Simulation summary

When an inhibitor layer of butanethiol (bound by BuSH → C4H9S* + H*, opening a bond of the surface) on amorphous Si3N4 slab terminated by F (4.3 per nm²) and NH (4.3 per nm²) (1.16 nm² cell, 0.9 molecules per nm²) is calculated with r2SCAN+rVV10 (remark: one patch of a glass that a learned potential made; sensitive to the site; the slab has a lower form; this layer may not form), the van der Waals footprint of the molecules as a fraction of the surface area is 0.31, the diameter of the widest gap between adsorbed molecules is 7.5 Å and the mean thickness of the molecular layer, from the surface to each molecule's top atom is 3.7 Å.
When an inhibitor layer of N,N-dimethylaniline (bound by PhNMe2 → C8H10N* + ½ H2) on bare TiN(100) (1.78 nm² cell, 0.6 molecules per nm²) is calculated with r2SCAN+rVV10 (remark: its electronic state is in doubt), the van der Waals footprint of the molecules as a fraction of the surface area is 0.24, the diameter of the widest gap between adsorbed molecules is 10.1 Å and the mean thickness of the molecular layer, from the surface to each molecule's top atom is 5.6 Å.
We ran r2SCAN+rVV10 on a full inhibitor layer of phenylphosphonic acid (bound by PhPO3H2 → PC6H6O3* + ½ H2) on clean (111) facet of Cu (1.48 nm² cell, 4.7 molecules per nm²) (remark: some protons have moved) and found that its van der Waals footprint of the molecules as a fraction of the surface area is 0.99, its diameter of the widest gap between adsorbed molecules is 0.6 Å and its mean thickness of the molecular layer, from the surface to each molecule's top atom is 8.1 Å.
We ran r2SCAN+rVV10 on an inhibitor layer of phenylphosphonic acid (bound by PhPO3H2 → PC6H6O3* + ½ H2) on clean (110) facet of Mo (1.54 nm² cell, 0.7 molecules per nm²) and found that its van der Waals footprint of the molecules as a fraction of the surface area is 0.30, its diameter of the widest gap between adsorbed molecules is 7.5 Å and its mean thickness of the molecular layer, from the surface to each molecule's top atom is 4.6 Å.
We ran r2SCAN+rVV10 on a full inhibitor layer of bis(dimethylamino)dimethylsilane (bound by SiMe2(NMe2)2 → SiC6H17N2* + ½ H2) on clean (0001) facet of Co (1.47 nm² cell, 0.7 molecules per nm²) (remark: another form might fill its gaps) and found that its van der Waals footprint of the molecules as a fraction of the surface area is 0.36, its diameter of the widest gap between adsorbed molecules is 6.7 Å and its mean thickness of the molecular layer, from the surface to each molecule's top atom is 5.2 Å.
We ran r2SCAN+rVV10 on an inhibitor layer of 2,2,6,6-tetramethyl-3,5-heptanedione (enol) (bound by Hthd + OH* → C11H19O2* + H2O) on amorphous HfO2 surface bearing 6.7 OH groups per nm² (1.19 nm² cell, 0.8 molecules per nm²) (remark: one patch of a glass that a learned potential made) and found that its van der Waals footprint of the molecules as a fraction of the surface area is 0.46, its diameter of the widest gap between adsorbed molecules is 5.1 Å and its mean thickness of the molecular layer, from the surface to each molecule's top atom is 4.9 Å.
We ran r2SCAN+rVV10 on an inhibitor layer of aniline (bound by aniline + OH* → C6H6N* + H2O) on amorphous TiO2 with 4.1 OH per nm² (1.46 nm² cell, 0.7 molecules per nm²) (remark: one patch of a glass that a learned potential made) and found that its van der Waals footprint of the molecules as a fraction of the surface area is 0.27, its diameter of the widest gap between adsorbed molecules is 7.6 Å and its mean thickness of the molecular layer, from the surface to each molecule's top atom is 0.7 Å.
When an inhibitor layer of chlorotrimethylsilane (bound by SiMe3Cl → SiC3H9* + Cl*) on clean (110) facet of W (1.48 nm² cell, 0.7 molecules per nm²) is calculated with r2SCAN+rVV10 (remark: its electronic state is in doubt), the van der Waals footprint of the molecules as a fraction of the surface area is 0.29, the diameter of the widest gap between adsorbed molecules is 7.7 Å and the mean thickness of the molecular layer, from the surface to each molecule's top atom is 4.4 Å.
When an inhibitor layer of butylphosphonic acid (bound by BuPO3H2 → PC4H10O3* + ½ H2) on clean (111) facet of Pt (1.67 nm² cell, 0.6 molecules per nm²) is calculated with r2SCAN+rVV10, the van der Waals footprint of the molecules as a fraction of the surface area is 0.24, the diameter of the widest gap between adsorbed molecules is 8.9 Å and the mean thickness of the molecular layer, from the surface to each molecule's top atom is 4.7 Å.
When a full inhibitor layer of trimethoxy(phenyl)silane (bound by SiPh(OMe)3 + H* → SiC8H11O2* + CH4O) on SiOCH model surface of methylated a-SiO2 (2.8 Si-CH3/nm², 1.4 OH/nm²) (1.45 nm² cell, 0.7 molecules per nm²) is calculated with r2SCAN+rVV10 (remark: another form might fill its gaps; one patch of a glass that a learned potential made; the slab may have a lower form; this layer may not form), the van der Waals footprint of the molecules as a fraction of the surface area is 0.33, the diameter of the widest gap between adsorbed molecules is 7.8 Å and the mean thickness of the molecular layer, from the surface to each molecule's top atom is 3.8 Å.
We ran r2SCAN+rVV10 on an inhibitor layer of chlorotrimethylsilane (bound by SiMe3Cl → SiC3H8Cl* + ½ H2) on clean (0001) facet of Ru (1.57 nm² cell, 0.6 molecules per nm²) and found that its van der Waals footprint of the molecules as a fraction of the surface area is 0.21, its diameter of the widest gap between adsorbed molecules is 9.1 Å and its mean thickness of the molecular layer, from the surface to each molecule's top atom is 5.3 Å.
We ran r2SCAN+rVV10 on an inhibitor layer of imidazole (bound by imidazole → imidazole*) on amorphous Al2O3 surface bearing 7.2 OH groups per nm² (1.11 nm² cell, 0.9 molecules per nm²) (remark: one patch of a glass that a learned potential made; the slab has a lower form) and found that its van der Waals footprint of the molecules as a fraction of the surface area is 0.18, its diameter of the widest gap between adsorbed molecules is 8.6 Å and its mean thickness of the molecular layer, from the surface to each molecule's top atom is 3.7 Å.